Calculated properties

PBE0-D3(BJ)//ωB97X-D3(BJ) run on the gas-phase dissociative ionization e⁻ + GeCl3(NC4H8) → GeCl3⁺ + NC4H8 + 2 e⁻, ligand: pyrrolidino (remark: not checked against measurements) finished: reaction threshold energy from thermochemistry at 0 K = 11.41 eV
r2SCAN-D4//ωB97X-D3(BJ) run on SnFCl2⁺ formation from gas-phase SnFCl3 (e⁻ + SnFCl3 → SnFCl2⁺ + Cl + 2e⁻) (remark: not checked against measurements) finished: reaction threshold energy from thermochemistry at 0 K = 12.63 eV
r2SCAN-D4//ωB97X-D3(BJ) run on gas-phase dissociative ionization e⁻ + SnCl3(NHtBu) → SnCl2(NHtBu) + Cl⁺ + 2 e⁻ (remark: not checked against measurements) finished: reaction threshold energy from thermochemistry at 0 K = 16.44 eV
CCSD(T)//ωB97X-D3(BJ) run on electron-attachment-induced cleavage of vapor-phase VOBr into neutral VO and the atomic bromine anion (remark: not checked against measurements; some of this molecule's thresholds have a large triples correction) finished: reaction threshold energy from thermochemistry at 0 K = 0.58 eV
CCSD(T)//ωB97X-D3(BJ) run on gas-phase dissociative electron attachment e⁻ + SnMe(CF3) → Sn(CF3)⁻ + CH3 (remark: not checked against measurements) finished: reaction threshold energy from thermochemistry at 0 K = 0.70 eV
B2GP-PLYP-D3(BJ)//ωB97X-D3(BJ) run on dissociative electron attachment to gas-phase RuH2(PF3)2 yielding RuH(PF3)2⁻ + H (remark: not checked against measurements) finished: reaction threshold energy from thermochemistry at 0 K = 0.43 eV
PBE0-D3(BJ)//ωB97X-D3(BJ) run on gas-phase dissociative electron attachment e⁻ + AlMeI2 → AlI2 + CH3⁻ (remark: not checked against measurements) finished: reaction threshold energy from thermochemistry at 0 K = 3.34 eV
ωB97M-V//ωB97X-D3(BJ) run on gas-phase dissociative electron attachment e⁻ + SiMe2(nPr) → SiMe(nPr)⁻ + CH3 (remark: not checked against measurements) finished: reaction threshold energy from thermochemistry at 0 K = 2.19 eV
PBE0-D3(BJ)//ωB97X-D3(BJ) run on gas-phase dissociative electron attachment e⁻ + MeNH2 → NHMe + H⁻, parent molecule: methylamine (remark: not checked against measurements) finished: reaction threshold energy from thermochemistry at 0 K = 3.46 eV
PBE0-D3(BJ)//ωB97X-D3(BJ) run on gas-phase dissociative ionization e⁻ + Ta(NtBu)(NEt2)3 → Ta(NEt2)3⁺ + NtBu + 2 e⁻ (remark: not checked against measurements) finished: reaction threshold energy from thermochemistry at 0 K = 10.69 eV
PBE0-D3(BJ)//ωB97X-D3(BJ) run on the gas-phase dissociative electron attachment e⁻ + GaMe2(OCH2CF3) → GaMe2 + OCH2CF3⁻ (remark: not checked against measurements) finished: reaction threshold energy from thermochemistry at 0 K = 1.77 eV
B2GP-PLYP-D3(BJ)//ωB97X-D3(BJ) run on gas-phase dissociative electron attachment e⁻ + VMe4 → VMe3 + CH3⁻ (remark: not checked against measurements) finished: reaction threshold energy from thermochemistry at 0 K = 2.39 eV
PBE0-D3(BJ)//ωB97X-D3(BJ) run on CBr2⁺ formation from gas-phase CBr3 (e⁻ + CBr3 → CBr2⁺ + Br + 2e⁻) (remark: not checked against measurements) finished: reaction threshold energy from thermochemistry at 0 K = 11.15 eV
B2GP-PLYP-D3(BJ)//ωB97X-D3(BJ) run on cleavage of the AlH–vinyl bond upon electron attachment to the isolated molecule to give AlH and the C2H3⁻ anion (remark: not checked against measurements) finished: reaction threshold energy from thermochemistry at 0 K = 1.78 eV
PBE0-D3(BJ)//ωB97X-D3(BJ) run on reaction ReO2(OH)(g) + e⁻ → ReO2(g) + OH⁻(g) (remark: not checked against measurements) finished: reaction threshold energy from thermochemistry at 0 K = 3.47 eV
r2SCAN-D4//ωB97X-D3(BJ) run on electron-induced cleavage of a free Zr(NCO)4 molecule into neutral Zr(NCO)3, the NCO⁺ fragment ion and 2 outgoing electrons (remark: not checked against measurements) finished: reaction threshold energy from thermochemistry at 0 K = 16.80 eV
ωB97M-V//ωB97X-D3(BJ) run on gas-phase ion-pair formation e⁻ + tBuCl → CH3CClCH3⁺ + CH3⁻ + e⁻, parent molecule: tert-butyl chloride (remark: not checked against measurements) finished: reaction threshold energy from thermochemistry at 0 K = 10.75 eV
PBE0-D3(BJ)//ωB97X-D3(BJ) run on the gas-phase dissociative electron attachment e⁻ + WCl5(C2H4) → WCl4(C2H4)⁻ + Cl (remark: not checked against measurements) finished: reaction threshold energy from thermochemistry at 0 K = -0.67 eV
B2GP-PLYP-D3(BJ)//ωB97X-D3(BJ) run on SnH + F⁺ + 2e⁻ channel in the electron ionization of gas-phase SnHF (remark: not checked against measurements) finished: reaction threshold energy from thermochemistry at 0 K = 22.28 eV
CCSD(T)//ωB97X-D3(BJ) run on dipolar dissociation (DD) channel e⁻ + CH2F → F⁻ + [CH2]⁺ + e⁻ (gas phase) (remark: not checked against measurements) finished: reaction threshold energy from thermochemistry at 0 K = 12.08 eV
ωB97M-V//ωB97X-D3(BJ) run on the gas-phase dissociative electron attachment e⁻ + TaClBr4 → TaBr4⁻ + Cl (remark: not checked against measurements; far from the other functionals) finished: reaction threshold energy from thermochemistry at 0 K = 1.18 eV
r2SCAN-D4//ωB97X-D3(BJ) run on CoBr2 + O⁺ + 2e⁻ channel in the electron ionization of gas-phase CoOBr2 (remark: not checked against measurements) finished: reaction threshold energy from thermochemistry at 0 K = 16.66 eV
CCSD(T)//ωB97X-D3(BJ) run on CdCl⁺ formation from gas-phase CdCl2 (e⁻ + CdCl2 → CdCl⁺ + Cl + 2e⁻) (remark: not checked against measurements) finished: reaction threshold energy from thermochemistry at 0 K = 12.52 eV
PBE0-D3(BJ)//ωB97X-D3(BJ) run on gas-phase dissociative electron attachment e⁻ + Fe(OH)(Me-amd) → Fe(Me-amd) + OH⁻, Me-amd: N,N'-dimethylacetamidinato (remark: not checked against measurements; a ground state's spin is unsure) finished: reaction threshold energy from thermochemistry at 0 K = 3.01 eV